First-principles data

compound; symmetry; system; measured; method; remark; result
La2YLi3O6; C2/m; -; -; DFT (PBEsol); -; V/N 16.6 Å³/atom
rock-salt VN; -; under an applied pressure of 8 GPa; -; PBEsol+DMFT; -; "largest long-lived d-shell local moment in the paramagnetic state 0.369 μB; highest instantaneous on-site magnetic moment of the d electrons 1.763 μB; ratio of the quasiparticle effective mass to the band mass 1.514"
ZrSnPtSe3Te3; Cm, No. 8; (100)-plane biaxial strain: +2.4%, cell clamped out of plane; -; rVV10; -; "DOS near E_F (about ±0.4 eV) 0.325 states/eV per atom; E_strain 11.31 meV atom⁻¹; avg. in-plane stress (+ = tension) 2.621 GPa"
MgPb4SSe4; I4/m, No. 87; -1% biaxial strain parallel to (001); -; HSE06 hybrid DFT; -; "a-axis length 9.359 Å; lattice parameter c 6.105 Å; ρ 7.460 g/cc; average nearest-neighbor distance ⟨d_NN⟩ 2.795 Å; smallest first-neighbour distance of sulfur 2.875 Å; longest center-to-vertex distance in the S coordination polyhedron 3.053 Å"
Ba3CdO4; Cmmm, No. 65; keeping the Ba3SrO4 lattice; -; DFT (PBEsol); doubtful; m_h* (harmonic average over directions) 0.960 m_0
BaZnCd6; P4/mmm, No. 123; -; -; r²SCAN+SOC; -; DOS near E_F (about ±0.2 eV) 0.438 states/eV per atom
C2H12Ga2N2; P21/c, No. 14; under an applied pressure of 4 GPa; -; TM; doubtful; m_h* (harmonic average over directions) 1.739 m_0
La2Ni4InSi3; P-4m2, No. 115; -; -; LAK; -; computed energy gap 0.00 eV
C10H8Br2Cl2N2Pd; P-1, No. 2; under an applied pressure of 1 GPa; -; sX-LDA; -; "computed minimum direct energy gap 3.684 eV; m_h* (harmonic average over directions) 1.587 m_0"
WCrCo6; Pmm2, No. 25; -; -; PET-OMat-S (machine-learned potential); -; bulk elastic modulus 216 GPa
AlPO4; P6422; +2% biaxial strain in the (0001) plane, other dimensions held; -; DFT (PBEsol); -; computed minimum direct energy gap 5.314 eV
Ca4FeNi2C5; C2/m, No. 12; +3% biaxial strain parallel to (001); -; DFT (PBEsol); not the ground state; net magnetization 0.15 Bohr magnetons per atom
AgBiSiSe4; I-4; -; -; DFT (PBEsol); doubtful; static relative permittivity 14.7
SrRuTeO6; P312, No. 149; -; -; r2SCAN meta-GGA; -; "m_h* (harmonic average over directions) 1.837 m_0; polycrystalline shear modulus in the Voigt-Reuss-Hill approximation 46.02 GPa; isotropic Young's modulus in the Voigt–Reuss–Hill (VRH) scheme 120.4 GPa; C11 231.2 GPa; C12 122.5 GPa; C13 56.70 GPa"
Sn2Cd2SeTe3; I4/mmm, No. 139; keeping the Sn2Ge2SeTe3 lattice; -; r2SCAN meta-GGA; -; "average nearest-neighbor distance ⟨d_NN⟩ 3.001 Å; mean distance d_avg of the 6 nearest atoms from the Cd site 3.052 Å"
ZnYAlSeTe3; P1, No. 1; -; -; MACE-MPA-0 (machine-learned potential); without LO-TO splitting; top zone-centre optical mode 328 cm^-1
MgSn4Te5; I4/m; -; -; r2SCAN meta-GGA; -; formation enthalpy -0.39 eV per atom
Ag7In2; P-3m1, No. 164; -; -; PET-OMat-S (machine-learned potential); -; "C11 126.1 GPa; C12 65.34 GPa; C13 49.52 GPa; C33 141.8 GPa; C44 14.18 GPa"
rutile TaO2; -; [100] axis strained uniaxially by +0.75%; -; r2SCAN meta-GGA; -; "DOS near E_F (about ±0.2 eV) 0.354 states/eV per atom; E_strain 0.316 meV atom⁻¹; σ_uniaxial (tensile > 0) 1.351 GPa"
PuAl2; Cmmm, No. 65; -; PuAl2 (MgCu2 type, Fd-3m): band gap 0 eV (metallic, no gap); r2SCAN meta-GGA; -; computed energy gap 0.00 eV
K4Ca4AsP3; P-1, No. 2; -; -; PBE0; doubtful: it includes the strain energy of another functional's geometry; energy difference ΔE with respect to the I4mm ordered configuration -0.194 meV atom⁻¹
Sn4S3Te; Cmmm; -; -; HSE06 hybrid DFT; doubtful: it includes the strain energy of another functional's geometry; formation enthalpy -0.28 eV per atom
K2ZrF6; P-62m, No. 189; -; -; TPSSh; -; computed energy gap 8.05 eV
Na2AgAuTe2; Pmmn, No. 59; -; -; r2SCAN meta-GGA; doubtful: the gap is so narrow that the bands may be crossed or inverted; computed energy gap 0.07 eV
RuCo3GeSi3; R3, No. 146; -1% biaxial strain parallel to (0001); -; DFT (PBEsol); -; strain component in the direction normal to (0001) 0.833 %
USb; P63/mmc, No. 194; initialized in the wurtzite phase; USb (Fm-3m): formation enthalpy -138.5 kJ/mol (298.15 K, direct reaction calorimetry); HSE06 hybrid DFT; -; formation enthalpy -0.74 eV per atom
Ba3Fe2O5; Immm, No. 71; -; -; CHGNet 0.3.0 (machine-learned potential); without LO-TO splitting; top zone-centre optical mode 396 cm^-1
PbHgSe2; P3m1, No. 156; -; -; HSE06 hybrid DFT; -; computed minimum direct energy gap 1.145 eV
BaAl2Ga2O7; P63/m, No. 176; under an applied pressure of 4.5 GPa; -; MACE-MPA-0 (machine-learned potential); -; "C44 70.23 GPa; ν (Hill average) 0.306; polycrystalline P-wave velocity 7.124 km s⁻¹; aggregate shear-wave velocity V_S 3.768 km s⁻¹; θ_D from the mean sound velocity 542.5 K"
CsRbNiH4; I-4m2, No. 119; -; -; mBJ; doubtful; conduction-band effective mass 0.94 m_0
ReMoO6; P4/mmm, No. 123; -; -; r2SCAN meta-GGA; -; "ρ 5.820 g/cc; average nearest-neighbor distance ⟨d_NN⟩ 1.878 Å; a-axis length 3.777 Å; lattice parameter c 7.564 Å; mean distance d_avg of the 6 nearest atoms from the Re site 1.879 Å"
ScTiCu4In2; P4/mmm; P4/mmm order with 33% unlike pairs; -; SevenNet-l3i5 (machine-learned potential); -; energy difference ΔE with respect to the P4/mmm arrangement having 100% dissimilar-atom pairs 133.0 meV atom⁻¹